At the HSE06 ΔSCF on r2SCAN geometries level, a substitutional Ga impurity at the Si site adjacent to a substitutional S impurity at the C site in 4H-SiC (4H polytype, charge +1, on the Si site with 4 C at 1.89 to 1.90 Å and the C site with 4 Si at 1.89 Å, atom: S with 3 Si at 2.15 to 2.17 Å and 1 Ga at 2.27 Å, part of the defect) (remark: such values missed their lab check, which had only other elements) shows a core-level S 2p binding-energy shift (relative to S on C's site at charge +2) of -0.77 eV.